Simulation summary

## α-cristobalite SiO2(101) with an F coverage of 4.9 nm⁻², ligand transfer F* + SnCl2 → Cl* + SnFCl, which hands Cl to a top Si atom (originally bonded to 3 O and 1 F), surface unit cell of 1.63 nm²
transition-state theory on ωB97M-V//r2SCAN+rVV10 results
remark: r2SCAN+rVV10 missed its lab check on barriers; a lower path may exist
base-10 logarithm of the forward rate per unoccupied site in s⁻¹, from the gas at 1 Torr, 150 °C: -8.1
base-10 logarithm of the forward rate per unoccupied site in s⁻¹, from the gas at 1 Torr, 250 °C: -6.4
base-10 logarithm of the forward rate per unoccupied site in s⁻¹, from the gas at 1 Torr, 350 °C: -5.2
log10 of the unimolecular rate constant in s⁻¹ at 150 °C, adsorbed state to transition state: -2.6
log10 of the unimolecular rate constant in s⁻¹ at 250 °C, adsorbed state to transition state: 0.3
log10 of the unimolecular rate constant in s⁻¹ at 350 °C, adsorbed state to transition state: 2.2